Q: What does r2SCAN, against HSE06's band edges give for O_i in Gd2S3-type O3Y2?
A: The EA − EV is 1.71 eV and the trap depth of the deepest defect level, relative to the nearest band edge is 1.71 eV.

Task: estimate the r²SCAN result for La5PdSe4 in I4/mmm.
Answer: modulus of rigidity (G) 32 GPa and Young's modulus E 82 GPa

Q: What does HSE give for LiNb2O5 in Cmcm?
A: The enthalpy of formation is -2.62 eV atom⁻¹.

Task: estimate the r²SCAN result for the BeN4Si2Zn(230) surface in Pc (remark: may be polar).
Answer: specific surface energy 2.51 J/m^2